Calculated properties

ordered In0.5Al0.5Sb [I-42d], Si_Sb, 1/16 substitution; GGA-PBE (remark: doubtful: it includes the strain energy of another functional's geometry); substitution energy: 1.07 eV
Y2CH2 [P-3m1], Si substituting for C, 1 in 6; PET-MAD-S 1.6 (machine-learned potential); substitution energy: 0.96 eV
ordered Ge0.875Sn0.125 [P3m1], P_Ge (site 6 of 7), 1/28 substitution; r²SCAN (remark: doubtful: it includes the strain energy of another functional's geometry); substitution energy: 0.54 eV
Ba-Hf-Al compound BaHfAl4 [F-43m], Ti_Hf, 1/4 substitution; PET-OMat-S (machine-learned potential); substitution energy: 0.31 eV
TiMoN2 [P-6m2], S substituting for N, 1 in 18; LDA (remark: doubtful: it includes the strain energy of another functional's geometry); substitution energy: 3.53 eV
Hf2Sn2S7Te [Cm], Zr_Hf, 1/4 substitution; r²SCAN; substitution energy: 0.04 eV
NbO [Pm-3m], Bi substituting for Nb, 1 in 12; PET-OMAD-S (machine-learned potential); substitution energy: 4.27 eV
tin cadmium selenide SnCdSe2 [P4/mmm], In_Cd, 1/8 substitution; LDA (remark: doubtful: it includes the strain energy of another functional's geometry); substitution energy: -0.09 eV
Mo2WS5Se [P3m1], Al_W, 1/4 substitution; PBE+D3(BJ); substitution energy: 2.79 eV
lead zirconium titanium oxide Pb3ZrTi2O9 [P4mm], Ga_Pb (site 2 of 3), 1/6 substitution; GGA-PBE (remark: doubtful: it includes the strain energy of another functional's geometry); substitution energy: 1.00 eV
C16 Zr2Rh, Ni_Rh, 1/8 substitution; GGA-PBEsol; substitution energy: 0.59 eV
Sn3Ge2SiN8 [Imm2], Ga substituting for Ge, 1 in 4; GGA-PBEsol (remark: doubtful: it includes the strain energy of another functional's geometry); substitution energy: 0.57 eV